DFT results

AlMn2Ag2S6 (space group No. 12); DFT (r2SCAN); mean on site force constant (Ag) 41 N/m; mean on site force constant (Mn) 151 N/m; mean on site force constant (Al) 128 N/m; mean on site force constant (S) 105 N/m
Ca5As3F (space group I4/mcm); HSE06+SOC; undoped Seebeck coefficient with scattering by density of states (900 K) -95 μV/K
RhAsP (space group No. 14); DFT (r2SCAN); mean phonon frequency (Rh) 210 cm-1; mean phonon frequency (As) 204 cm-1; mean phonon frequency (P) 346 cm-1
Zn3CaO4 (space group No. 38), hole-type charge carriers; r2SCAN+SOC; Seebeck coefficient at 600 K (doping 1e+18 per cm³) 784 μV/K; Seebeck coefficient at 600 K (doping 1e+19 per cm³) 586 μV/K; Seebeck coefficient at 600 K (doping 1e+20 per cm³) 389 μV/K; Seebeck coefficient at 600 K (doping 1e+21 per cm³) 202 μV/K
Ruddlesden-Popper strontium orthotitanate (space group No. 139); DFT (r2SCAN); vibrational free energy (50 K) 56 meV/atom; vibrational free energy (100 K) 54 meV/atom; vibrational free energy (200 K) 43 meV/atom; vibrational free energy (298 K) 23 meV/atom; vibrational free energy (600 K) -75 meV/atom; vibrational free energy (1000 K) -262 meV/atom
protactinium oxytribromide (space group No. 12), hole-type charge carriers; HSE06+SOC; Seebeck coefficient at 900 K (doping 1e+18 per cm³) 756 μV/K; Seebeck coefficient at 900 K (doping 1e+19 per cm³) 558 μV/K; Seebeck coefficient at 900 K (doping 1e+20 per cm³) 360 μV/K; Seebeck coefficient at 900 K (doping 1e+21 per cm³) 171 μV/K
Sc2CF2 (space group No. 164), at a temperature of 300 K; r2SCAN+rVV10; lattice thermal conductivity within one 100 nm grain (a) 10 W/(m K); lattice thermal conductivity within one 100 nm grain (b) 10 W/(m K); lattice thermal conductivity within one 100 nm grain (c) 4.1 W/(m K)
Suzuki-type MnNa6Cl8; r2SCAN+U; mean on site force constant (Na) 36 N/m; mean on site force constant (Mn) 85 N/m; mean on site force constant (Cl) 50 N/m
Cd2OS (space group No. 8), hole-type charge carriers; r2SCAN+SOC (remark: The undoped crystal's own electrons and holes change the coefficient by 10 μV/K or more up to 10¹⁸ per cm³ at 600 K and up to 10¹⁹ at 900 K, and the second set's often at heavier doping and lower temperature too. Those values, of which some even have their sign reversed, hang on the gap, and on giving electrons and holes the same relaxation time. r2SCAN usually makes a gap too narrow. HSE06 gives these bands a gap of 1.19 eV); Seebeck coefficient at 900 K (doping 1e+18 per cm³) -182 μV/K; Seebeck coefficient at 900 K (doping 1e+19 per cm³) 343 μV/K; Seebeck coefficient at 900 K (doping 1e+20 per cm³) 325 μV/K; Seebeck coefficient at 900 K (doping 1e+21 per cm³) 142 μV/K
zinc oxide (space group No. 216); DFT (r2SCAN) (remark: signs depend on the cell's orientation); second-harmonic coefficient (d14) -20.8 pm/V
Mg3ZnS4 (space group P-43m), electrons; HSE06+SOC; highest power factor over relaxation time (with a coefficient of at least 100 microvolt per K, 900 K) 10 ×10¹⁰ W/(m K² s)
ReLi5O6 (space group No. 12), at a temperature of 300 K; DFT (r2SCAN); lattice thermal conductivity 3.6 W/(m K); isotopically pure lattice thermal conductivity 3.6 W/(m K); lattice thermal conductivity in 100 nm grains 2.9 W/(m K); lattice thermal diffusivity 1.0 mm²/s; isochoric heat capacity 3.57 MJ/(m³ K); heat capacity weighted anharmonic linewidth percent of frequency 5.6